Relaxed structures from a DFT study of a free-standing 0.56 nm diameter [10-10] nanowire of Re (P63/mmc); 8 atoms per repeat

They can include metastable forms, forms that only their symmetry keeps from distorting, and reference structures, such as a clean host or a free molecule. Many lattices were held, and may come from another functional.

A wire (8 Re atoms), relaxed in PBEsol:
8
Lattice="4.7774 0 0 0 15.7 0 0 -7.85 13.5966" pbc="T F F"
Re 0.68 2.088 5.78
Re 3.233 3.251 5.793
Re 0.844 4.599 5.793
Re 3.069 5.762 5.78
Re 4.097 2.088 7.817
Re 1.545 3.251 7.804
Re 3.933 4.599 7.804
Re 1.708 5.762 7.817

A wire (8 Re atoms), relaxed in r2SCAN:
8
Lattice="4.7774 0 0 0 15.7 0 0 -7.85 13.5966" pbc="T F F"
Re 0.677 2.083 5.777
Re 3.237 3.247 5.791
Re 0.848 4.603 5.791
Re 3.065 5.768 5.778
Re 4.101 2.083 7.819
Re 1.54 3.247 7.806
Re 3.929 4.603 7.806
Re 1.712 5.768 7.819
